Simulation summary

Formula  Case  Theory  Remark  Result
As dangling bond (backed by two Ga) with O in place of the As near the interface of Al2O3 on As-terminated GaAs(001)  0.7 Å into the GaAs from interface 1, the upper As-terminated (001) face of GaAs against Al2O3  DFT-HSE06  one site in one model; one charge is only metastable; the defect moves or rebonds away from this site; the carrier is trapped on other atoms nearby; its depth differs with its charge; this method missed its lab check  trap energy E<sub>T</sub> − E<sub>V</sub> for the +2/+1 transition, with respect to the GaAs valence band -0.99 eV
Ga vacancy near the interface of a HfO<sub>2</sub> layer on a GaAs(110) substrate  3.3 Å into the GaAs from interface 2, the lower (110) face of GaAs against HfO2, at a site bonded to 4 As  DFT-r2SCAN  one site in one model; one charge is only metastable; a broken-symmetry spin state; the same calculation in HSE06 missed its lab check  trap energy E<sub>T</sub> − E<sub>V</sub> for the 0/-1 transition, with respect to the GaAs valence band -0.13 eV
Ga on As's site near the interface of pseudomorphic Al0.25Ga0.75As on GaAs(001)  0.9 Å into the GaAs from interface 1, at a site bonded to 4 Ga  DFT-r2SCAN  one site in one model; not converged with the cell's size; the same calculation in HSE06 missed its lab check  trap energy E<sub>T</sub> − E<sub>V</sub> for the 0/-1 transition, with respect to the GaAs valence band 0.18 eV; trap energy E<sub>T</sub> − E<sub>V</sub> for the -1/-2 transition, with respect to the GaAs valence band 0.56 eV